Calculated properties

DFT (r2SCAN) run on antipolar orthorhombic (Pbca) HfO2 doped with 6.25 cat.% In, charge-compensated by oxygen vacancies on 1.56% of the O sites, epitaxially strained to the (111) plane of the polar phase at 0% biaxial strain, in its own lowest-energy orientation, single Hf30In2O63 SQS (remark: not checked against measurements) finished: total energy difference with respect to the Pca2_1 ferroelectric film = -11.9 meV per formula unit
DD-PBE0 on HSE06 geometries run on wurtzite aluminium nitride, nearest-neighbor Ge(Al)–O(N) pair, charge -1, spin 1/2, about C1 symmetry, nucleus: Al with 4 N at 1.85 to 1.90 Å, 3.14 Å from the atom with the most spin (remark: this charge is never the stable one; the isotropic part lacks core polarization) finished: a_iso(²⁷Al) = 18.8 MHz, ²⁷Al anisotropic hyperfine constant b (A∥ = a + 2b) = 0.86 MHz
ωB97X-D3(BJ) run on the transition state of the gas-phase protolysis SiFI3 + HI → SiI4 + HF, singlet path finished: distance between the Si and F atoms of the bond being broken = 1.90 Å, Mayer bond index of the breaking Si···F bond = 0.59, distance between the H and I atoms of the bond being broken = 2.00 Å, Mayer bond index of the breaking H···I bond = 0.38, forming Si–I bond length = 2.76 Å, MBO of the forming Si–I bond = 0.70
RPBE//rev-vdW-DF2 run on the reaction 5 MoH2Cp2(g) + 6 SiH3Cl(g) → Mo5Si3(s) + 10 CpH(g) + 3 SiCl2(g) + 9 H2(g) (remark: this method missed its lab check, putting depositions too far uphill) finished: reaction energy (electronic) = 0.17 eV, free energy change of the reaction at 200 °C, 1 bar of each gas = -7.46 eV, free energy change of the reaction at 300 °C, 1 bar of each gas = -9.03 eV, free energy change of the reaction at 400 °C, 1 bar of each gas = -10.58 eV
B3LYP-D4/C-PCM with no outer waters run on uncharged aqueous species [Cr(C6H4O2)(OH)(H2O)3], octahedral, quartet, ligand bound by 2 phenolic O; ligand, in any protonation state: catecholate finished: highest harmonic vibrational frequency = 3814 cm-1
PBEsol on HSE06 geometries run on cubic yttrium sesquioxide, nearest-neighbor Ca(Y)–Si(Y) pair, charge -1, spin 1/2, on the Y site with 6 O at a mean 2.28 Å and the Y site with 6 O at a mean 2.28 Å, about C1 symmetry, nucleus: O with 4 Y at 2.21 to 2.30 Å, 4.18 Å from the atom with the most spin (remark: this charge is never the stable one; the sign means little, as η is near 1) finished: CQ(¹⁷O) = 0.85 MHz
optB88-vdW on rev-vdW-DF2 geometries run on adsorbate-free TiN(100), ordered monolayer of the thiol C7H8S (R-SH → RS* + ½ H2, R = benzyl), grafting density 3.2 molecules/nm², 2 per simulation cell (remark: not checked against measurements; noisy by about 0.05 eV) finished: work function of the surface without the monolayer = 3.19 eV
HSE06 on r²SCAN geometries run on amorphous Ga-Zn oxide (Ga:Zn = 1:1), O atom (bonded to 2 Ga and 1 Zn; 3.35 Å from the defect) at an O vacancy (charge 0; the missing O was bonded to 1 Ga and 3 Zn; nearest metals Zn at 1.5 Å, Zn at 1.6 Å, Zn at 1.9 Å, Ga at 1.9 Å and Zn at 3.7 Å) (remark: such values missed their lab check; a learned potential made the glass) finished: ¹⁷O C_Q = 5.11 MHz
ωB97X-D3(BJ) run on formation of Sb(N(CH3)2)2(SiH3) and SiH3N(CH3)2 from Sb(N(CH3)2)3 and Si2H6 in the gas phase finished: new Sb–Si bond length in the first product = 2.55 Å, Mayer bond order of the new Sb-Si bond in the first product = 0.99, Hirshfeld charge of Sb in the first product = 0.31 e, length of the newly formed Si–N bond in the second product = 1.72 Å, Mayer's bond order for the new silicon-nitrogen bond in the second-listed product = 1.11, Hirshfeld charge of the silicon atom in the second product = 0.34 e
RPBE//rev-vdW-DF2 run on Si2H6 adsorbed on the mixed nickel/silicon-terminated (111) face of NiSi already covered with 8.6 CO species per square nanometer, periodic surface cell of 1.16 square nanometres (remark: the same calculation in rev-vdW-DF2 missed its lab check on clean surfaces; the surface itself rearranges; an adsorbed state may be short-lived; it binds differently on the clean surface) finished: change in adsorbate binding energy from the clean surface (positive = weakened, negative = strengthened) = -0.06 eV
RPBE//rev-vdW-DF2 run on reaction 5 Ti(CH3)Cl3(g) + 21/2 SiH3CH3(g) → Ti5Si3(s) + 15/2 SiH2Cl2(g) + 1/2 H2(g) + 31/2 CH4(g) (remark: this method missed its lab check, putting depositions too far uphill) finished: reaction energy (electronic) = -6.01 eV, free energy change of the reaction at 200 °C, 1 bar of each gas = -8.32 eV, free energy change of the reaction at 300 °C, 1 bar of each gas = -8.99 eV, free energy change of the reaction at 400 °C, 1 bar of each gas = -9.63 eV
r²SCAN+rVV10//rev-vdW-DF2 run on SiHCl3* → SiCl3* + H* elementary reaction on Si-terminated PtSi ((011) facet, axes b < a < c) with an Pt precoverage of 17.7 per nm², periodic surface cell of 1.58 square nanometres (remark: the same calculation in rev-vdW-DF2 missed its lab check on clean surfaces' barriers; an adsorbed state may be short-lived; it may split as it lands; the saddle is mainly another motion than the bond's breaking) finished: Ea from the adsorbed reactant = 0.02 eV
ωB97M-V/SMD//B3LYP-D4 run on silicon–carbon bond rupture by HF together with a second HF in water for the Si(OH)F2–CH3 cluster representing a low-k organosilicate, associative reaction path, 1 M etchant as a preformed complex, 3 added explicit waters (remark: this method missed its lab check; B3LYP-D4 and ωB97M-V disagree, so the saddle may be misplaced) finished: maximum Gibbs energy rise from the reactants or any minimum to a later transition state at 25 °C = 136.9 kJ/mol, base-10 logarithm of the per-bond Eyring rate in s⁻¹ at 25 °C and a pre-associated etchant concentration of 1 mol L⁻¹ = -11.2
PBEsol ΔSCF on r²SCAN geometries run on 4H-carborundum in P63mc, nearest-neighbor Be(Si)–F(C) pair, 4H polytype, charge -1, on the C site with 4 Si at 1.89 Å and the Si site with 4 C at 1.89 to 1.90 Å, atom: F with 1 Si at 1.67 Å and 1 Be at 1.93 Å, part of the defect (remark: such values missed their lab check, which had only other elements) finished: ΔEB(F 1s) relative to F_C (q = +1) = -1.72 eV
DD-PBE0 on HSE06 geometries run on zincblende gallium monophosphide, nearest-neighbor V(Ga)–H(i) pair, charge 0, spin 1, about C3v symmetry, nucleus: P with 4 Ga at 2.36 to 2.37 Å, 3.9 Å from the atom with the most spin, mean of 3 alike finished: Voronoi atomic spin population ρ = 0.032 electrons
hybrid DFT (HSE06) run on monoclinic hafnium(IV) oxide, nearest-neighbor Al(Hf)–La(Hf) pair, charge -1, spin 1/2, about C1 symmetry, nucleus: Hf with 7 O at 2.02 to 2.30 Å, 3.59 Å from the atom with the most spin (remark: this charge is never the stable one; the isotropic part lacks core polarization) finished: ¹⁷⁷Hf isotropic hyperfine parameter a_iso = -8.01 MHz, dipolar ¹⁷⁷Hf hyperfine coupling constant T (A∥ = a_iso + 2T) = 0.70 MHz
B3LYP-D4/C-PCM run on the third transition state in the aqueous cleavage of the Zr-N bond of Zr(OH)3-NHZr(OH)3 (a cluster model of the oxidised surface of a nitride of Zr) by H2O2 (keeping its O-O bond), 3 further explicit waters, etchant at 1 mol/L, a path on which the metal first binds the new group; at this point: H transfer finished: Zr–N(leaving group) distance = 2.359 Å, imaginary frequency (absolute value) = 444 cm-1
r²SCAN+rVV10 run on pristine Rh(111), surface Rh atom (bonded to H and 9 Rh; level with the adsorbate-free surface's top heavy atom; one of 2 alike) beside the adsorbed product of the step NH3 → NH2* + H* (NH3 dissociates at a bond to H), adsorbed at an areal density of 1.01/nm² (remark: the product may have lower forms) finished: rhodium–hydrogen bond length = 1.86 Å, smallest bond length d(Rh–Rh) = 2.63 Å, largest bond length d(Rh–Rh) = 2.77 Å
rev-vdW-DF2 with spin-orbit coupling run on 6-layer WS2 stack with AbA CaC AbA BcB CaC AbA stacking, site order: bottom to top, uppercase = anion (remark: not checked against measurements) finished: contribution of layer 5 from the bottom to the conduction band minimum = 2 %, contribution of layer 6 from the bottom to the conduction band minimum = 0.00 %
rev-vdW-DF2 run on atomic Cl adsorbed on Si-terminated tetragonal MoSi2(112) precovered with 3.6 (Cp) per nm², periodic surface cell of 1.65 square nanometres (remark: this method missed its lab check on clean surfaces; the search may have missed a lower arrangement of the layer) finished: ΔE_ads (negative for stable adsorption) = -3.42 eV
RPBE//rev-vdW-DF2 run on Al(CH3CH(CH2)CH3)3 adsorbed on Al/Ni-terminated NiAl(110) precovered with 1.2 iPr-amd per nm², 1.64 nm² cell, iPr-amd: N,N'-diisopropylacetamidinate (remark: the same calculation in rev-vdW-DF2 missed its lab check on clean surfaces; it may split as it lands; an adsorbed state may be short-lived; it binds differently on the clean surface) finished: change in adsorbate binding energy from the clean surface (positive = weakened, negative = strengthened) = 0.41 eV
PBEsol ΔSCF on r²SCAN+rVV10 geometries run on pristine Mo(110), surface Mo atom (bonded to 10 Mo, and to Cl of the adsorbate; level with the adsorbate-free surface's top heavy atom; one of 6 alike) beside reacted WOCl4 (split into Cl3OW (on Mo) and Cl (on Mo)), adsorbed at an areal density of 0.89/nm² (remark: its lab check passed, but had no case like this; other products may be lower) finished: Mo 3d5/2 binding energy (referenced to the Fermi level, calibrated to one measured line) = 227.72 eV, ΔBE(Mo 3d5/2) vs. the substrate peak = -0.18 eV
PBEsol at r²SCAN's lattice run on hexagonal La2O3 in P-3m1, Al on La's site next to interstitial H, charge -1, Cs symmetry, local vibrational mode: the highest of 7 finished: harmonic vibrational frequency (70-site supercell, single k-point) = 1012 cm-1
RPBE on r²SCAN geometries run on Ge_i in amorphous Ta40W35Si25, initial guess: largest voids, structure relaxed, mean across sites (remark: the same calculation in r2SCAN missed its lab check; a learned potential made the glass; the glass settled further at some sites; single hops understate the barrier to diffusion) finished: lowest single-hop migration barrier = 1.28 eV
ωB97M-V/SMD//B3LYP-D4 run on the third transition state in the aqueous cleavage of the Si-O bond of SiF3-OSi(OH)3 (a cluster model of SiO2) by HF2⁻, 6 further explicit waters, etchant at 1 mol/L, associative path; at this point: H transfer finished: bond order (Wiberg) of the Si–O linkage to the departing fragment = 0.42, IAO partial charge of the central Si = 2.00 e, IAO partial charge of the leaving oxygen atom = -0.90 e
DD-PBE0 run on V_O in a-In-Sn-O (In:Sn = 5:1), mean value over the sites (remark: a learned potential made the glass; not checked against measurements) finished: minimum activation energy for a single vacancy jump, charge state +2 = 0.70 eV
rev-vdW-DF2//r²SCAN+rVV10 run on H-terminated InN(0001) apart from the reaction site, reaction GaCl(g) + NH2* → NH(GaHCl)* (insertion in a surface bond) at a surface In atom, θ_H = 0.75 ML, neighbouring In site occupied by H, cell area 1.30 nm² (remark: not checked against measurements; other bonds change too; the surface rearranged as it relaxed) finished: activation energy relative to the initial point of the path = 2.78 eV, saddle-point energy relative to the separated reactants = 1.19 eV, backward reaction barrier = 1.89 eV
DFT (r2SCAN) run on GaSb in F-43m, recoiling Sb atom, bonded to 4 Ga, 144-atom cell at 0 K, kicked along [0.32 -0.48 1], 26° from pointing at a bonded neighbour, on a line that passes 1.2 Å from the Ga atom 2.4 Å ahead, one trajectory after a recoil of 11.9 eV (remark: not checked against measurements) finished: max. PE over trajectory frames (perfect lattice taken as zero) = 9.50 eV
PBE0-D3(BJ)/SMD//B3LYP-D4 run on OH⁻ attack on the Ge-Ge bond of Ge(OGeH3)2(GeH3)-GeH3 in aqueous solution (cluster model of native-oxide-covered germanium), microsolvated by 3 extra waters, 1 mol/L etchant, associative route (remark: this method missed its lab check) finished: relative Gibbs energy of the pre-reactive complex (25 °C, separated reactants as zero) = 34.1 kJ/mol, free energy of the Ge–O bond-forming transition state TS1 relative to the isolated reactants at 25 °C = 41.9 kJ/mol, ΔG of the first intermediate (adduct) vs. separated reactants at 25 °C = 34.6 kJ/mol, Gibbs free energy of TS2 (Ge–Ge bond cleavage) relative to the separated reactants at 25 °C = 63.0 kJ/mol, Gibbs free energy change at 25 °C from the separated reactants to the second intermediate, with the bond broken and a new group bonded to the central atom = 51.6 kJ/mol, ΔG(TS3, H transfer) vs. separated reactants at 25 °C = 71.8 kJ/mol
rev-vdW-DF2 run on the reaction Ru(dmpd)2* → Ru(CH3C(CH)CHC(CH2)CH3)(dmpd)* + H* on Ru(10-15) precovered with 1.2 dmpd per nm², 1.69 nm² cell, dmpd: 2,4-dimethylpentadienyl (remark: this method missed its lab check on clean surfaces' barriers) finished: ETS − E(gas-phase reactant) = -2.96 eV, difference in gas-referenced transition-state energy between the covered and clean surfaces (covered − clean) = 1.70 eV
DFT (PBEsol) run on OH-terminated α-Al2O3(0001) with 15.3 bridging OH nm⁻², band of the O-H stretch of OH bonded to two Al (the higher in wavenumber of 2 such; 2 modes per cell) at the reacting site before the step O-H* + Ru(EtCp)2 → O-Ru(EtCp)* + EtCpH, slab model with a cell area of 1.4 nm² (remark: not checked against measurements) finished: surface-normal component of the infrared intensity per cell = 23 km/mol
ωB97X-D3(BJ) run on activated complex through which SnH3Cl and SiH4 exchange ligands in the gas phase to form SnH4 and SiH3Cl, singlet PES finished: imaginary frequency ν‡ (absolute value) = 338 cm-1, r_Sn–Si (extra reactant–reactant bond) = 3.12 Å, MBO(Sn–Si) for the additional bond between reactants 1 and 2 = 0.19, sum of Hirshfeld charges on the atoms of the first reactant = 0.01 e